180° wall with an (100) wall plane in the polar o-phase (Pca2_1) of ZrO$_2$, with the tetragonal pattern reversed and the polar layers in register, strained across the polar axis by -1.5% along a and 0% along b; r2SCAN+rVV10; average bond length of Zr in the domain interior: 2.153 Å; mean bond length d$_{av}$ of Zr in the domain-wall layer: 2.164 Å; avg. Zr bond length, DW migration TS: 2.155 Å
perovskite-type SrTiO$_3$ in which sodium replaces 1 of the strontium atoms and fluorine replaces 1 of the oxygen atoms in 4 formula units, minimum-energy configuration among those sampled, fully optimized, Cm symmetry, a ≤ b ≤ c in pseudocubic notation; r2SCAN+rVV10 (remark: this method missed its lab check; the cell is polar, so this may be a frozen ferroelectric's response; omits the quantum motion that keeps real SrTiO3 non-polar); a-axis soft-mode frequency: 145 1/cm; wavenumber of the soft transverse optical phonon polarised along b: 72 1/cm; frequency of the soft mode polarized along c: 187 1/cm; relative weight of the soft mode in the phonon part of the permittivity (E ∥ a): 0.26; b-axis soft-mode contribution normalized to the b-axis ionic dielectric constant: 0.47; soft-mode fraction of the ionic dielectric tensor component ε$_{ion}$,cc: 0.20
the gas-phase dissociative ionization e⁻ + PCl2(NHMe) → PCl(NHMe) + Cl⁺ + 2 e⁻; CCSD(T)//ωB97X-D3(BJ) (remark: not checked against measurements); 0 K thermochemical threshold energy: 16.39 eV
the gas-phase dissociation SnMe3Et → SnMe3 + C2H5; ωB97M-V//ωB97X-D3(BJ) (remark: not checked against measurements); bond dissociation energy at 0 K: 2.79 eV
a-SiO$_2$ with an OH site density of 4.1 sites/nm², reaction [C5H9O2]* + Hf(NMe2)4 → NMe2* + [C5H9O2]Hf(NMe2)3 (Hf(NMe2)4 = tetrakis(dimethylamido)hafnium) at a full inhibitor layer of pivalic acid (bound by tBuCOOH + OH* → C5H9O2* + H2O; 2.8 per nm²), 1.45 nm² of surface per supercell; r2SCAN+rVV10 (remark: not checked against measurements; one patch of a glass that a learned potential made; the slab has a lower form); ΔE, separated reactants → adsorbed products: -1.47 eV; energy of the separated products relative to the separated reactants: -0.23 eV
the reaction CHCHCCC* → CHCHC* + C2* on NiSi(111); non-spin-polarized r2SCAN+rVV10//rev-vdW-DF2 in VASP (remark: the same calculation in rev-vdW-DF2 missed its lab check; these minima needn't be the lowest); E$_a$,fwd (from the adjacent pre-TS minimum): 0.848 eV; barrier of the reverse reaction from the nearest minimum on the product side of the transition state: 1.311 eV
formation of [TiCl$_6$]²⁻ from [TiCl$_5$(H$_2$O)]⁻ and Cl⁻ with loss of H$_2$O in aqueous solution; PBE0-D3(BJ)/SMD//B3LYP-D4 with 12 explicit outer waters (remark: the same calculation in ωB97M-V/SMD missed its lab check; the method's mean absolute error on like measurements is 2.2 log units); log10 of the complex formation constant at 25 °C: -5.1
solid Zr(acac)3(OiPr), molecular crystal, space group Pna21, 4 formula units per primitive cell; r2SCAN+rVV10//rev-vdW-DF2 (remark: the same calculation in rev-vdW-DF2 missed its lab check on differences between like compounds); vibrationless sublimation energy Δ$_{sub}$E at 0 K: 160.6 kJ/mol; ΔH$_{subl}$ at 298 K (est., static energy less 2RT): 155.7 kJ/mol
gas-phase reaction NbO(OtBu)3 → NbO(OH)(OtBu)2 + Me2C=CH2; PBE0-D3(BJ) (remark: not checked against measurements); single-step enthalpy barrier at 298 K: 213.8 kJ/mol; one-step entropy change on activation at 298 K and 1 bar: 27 J/(mol K)
polar o-ZrO$_2$ with 6.25% of the cations replaced by Y and 1.56% of the O sites left vacant as compensation, (111) film, +1% biaxial strain, one Zr$_{30}$Y$_2$O$_{63}$ SQS, lowest-barrier unconstrained switching path found, 32 f.u.; r2SCAN (remark: not checked against measurements); polarization switching barrier: 20.7 meV per formula unit
zinc-blende GaP [F-43m], vacancy of P, charge -2, spin 1/2, about C2 symmetry, nucleus: P with 4 Ga at 2.36 to 2.58 Å, 4.01 Å from the atom with the most spin, mean of 2 alike; HSE06 (remark: this charge is never the stable one; rough, as it's sensitive to the k-mesh; the isotropic part lacks core polarization); isotropic component of the phosphorus-31 hyperfine tensor: 75.0 MHz; b(³¹P) (A∥ = a + 2b): 3.91 MHz
p(2×1)-O/Mo(110) (0.5 ML, threefold hollow), C atom (bonded to H and 2 C; C-C 1.37 to 1.44 Å; one of 2 alike) of intact adsorbed MgCp2, adsorbed at an areal density of 0.89/nm²; r2SCAN+rVV10 (remark: partly dissociated, with a bond stretched by over 18%); bond length d(C-H): 1.08 Å; vertical distance above the highest heavy atom of the adsorbate-free surface: 2.8 Å